DFT results

ordered Ga0.5Al0.5As (P3m1, No. 156), +2% (0001) biaxial strain, out-of-plane dimension fixed / GFN1-xTB (tight binding) / strain energy 8.054 meV/atom / direction-averaged in-plane stress σip (positive for tension) 2.609 GPa
vacancy-ordered double perovskite Cs2PdI6, +2% [110] uniaxial strain / r2SCAN+D3(BJ) / strain energy 0.815 meV/atom / uniaxial stress (tension positive) 0.308 GPa
SrIr2 (Fd-3m, No. 227), +1% (001) biaxial strain / MACE-MPA-0 (machine-learned potential) / strain energy 2.538 meV/atom / direction-averaged in-plane stress σip (positive for tension) 2.069 GPa
Mg2Zn4SSe5 (P3m1, No. 156), +1.6% (0001) biaxial strain, out-of-plane dimension fixed / MACE-MPA-0+D3(BJ) (machine-learned potential) / strain energy 4.959 meV/atom / direction-averaged in-plane stress σip (positive for tension) 2.049 GPa
CrFeCN (P3m1, No. 156), -1.6% (0001) biaxial strain / MACE-MPA-0 (machine-learned potential) (remark: doubtful) / strain energy 8.194 meV/atom / direction-averaged in-plane stress σip (positive for tension) -9.188 GPa
WGeSiO6 (P2, No. 3), +2% (001) biaxial strain, out-of-plane dimension fixed / PBE / strain energy 6.466 meV/atom / direction-averaged in-plane stress σip (positive for tension) 3.376 GPa
ZrWSn2Se4S4 (C2/m, No. 12), +0.75% (100) biaxial strain / LDA / strain energy 0.530 meV/atom / direction-averaged in-plane stress σip (positive for tension) 0.486 GPa
SnGeO4 (Cmmm), +2% biaxial strain in the (001) plane / PET-OMat-S (machine-learned potential) / strain energy 7.590 meV/atom / direction-averaged in-plane stress σip (positive for tension) 5.185 GPa
YSc2In2N5 (Cm), +2% biaxial strain in the (001) plane, other dimensions held / SevenNet-0 (machine-learned potential) / strain energy 11.53 meV/atom / direction-averaged in-plane stress σip (positive for tension) 6.916 GPa
Sr2H2ClBr (P4mm, No. 99), under +6.75% shear between [110] and [001] / PBEsol / strain energy 7.379 meV/atom / tangential stress 1.794 GPa
α-Ti (P63/mmc), +0.75% uniaxial strain along [0001] / PET-OMAD-S (machine-learned potential) / strain energy 0.420 meV/atom / uniaxial stress (tension positive) 1.079 GPa
zinc-blende InSb, +3% (001) biaxial strain, out-of-plane dimension fixed / LDA / strain energy 17.70 meV/atom / direction-averaged in-plane stress σip (positive for tension) 2.675 GPa
delta′-LiAl3 (Pm-3m), +2.25% shear strain between [001] and [110] / CHGNet 0.3.0 (machine-learned potential) / strain energy 0.600 meV/atom / tangential stress 0.532 GPa
ordered NbAs0.5P0.5 (Imm2, No. 44), +2% (001) biaxial strain / PET-OMAD-S (machine-learned potential) / strain energy 11.82 meV/atom / direction-averaged in-plane stress σip (positive for tension) 5.774 GPa
Ga5AlP6 (Pm, No. 6), +3% (001) biaxial strain, out-of-plane dimension fixed / PET-OMat-S (machine-learned potential) / strain energy 21.08 meV/atom / direction-averaged in-plane stress σip (positive for tension) 5.034 GPa
FePTe3, sheet, +2% uniaxial strain in its plane, at right angles to a shortest lattice vector / PBEsol / strain energy 3.040 meV/atom / uniaxial stress (tension positive) 1.289 N/m
ordered Ga0.5In0.5P0.5Sb0.5 (R3m, No. 160), -0.8% [0001] uniaxial strain / LAK / strain energy 0.667 meV/atom / uniaxial stress (tension positive) -0.932 GPa
AgCuAl2 (P-6m2, No. 187), -1.5% (0001) biaxial strain, out-of-plane dimension fixed / PBE (remark: doubtful) / strain energy 5.296 meV/atom
ordered In0.75Al0.25N (C2/m, No. 12), -1% [001] uniaxial strain / GFN1-xTB (tight binding) / strain energy 1.013 meV/atom / uniaxial stress (tension positive) -2.523 GPa
GeSiO4 (Cmmm), +2% biaxial strain in the (001) plane, other dimensions held / PET-OMat-S (machine-learned potential) / strain energy 9.401 meV/atom / direction-averaged in-plane stress σip (positive for tension) 7.954 GPa
TaNO (C2/m), +1.6% biaxial strain in the (001) plane / PET-OMAD-S (machine-learned potential) / strain energy 10.16 meV/atom / direction-averaged in-plane stress σip (positive for tension) 7.434 GPa
B20 RuGe, +1.5% (001) biaxial strain / PBEsol / strain energy 4.719 meV/atom / direction-averaged in-plane stress σip (positive for tension) 3.532 GPa
ε-Cu3Sn (Pmmn, No. 59), +1.2% (001) biaxial strain / SevenNet-l3i5 (machine-learned potential) / strain energy 1.164 meV/atom / direction-averaged in-plane stress σip (positive for tension) 1.053 GPa
ZrSnSe4, sheet, uniaxial ε = +0.5% along the shortest lattice translation / PET-OMAD-S (machine-learned potential) / strain energy 0.177 meV/atom / uniaxial stress (tension positive) 0.269 N/m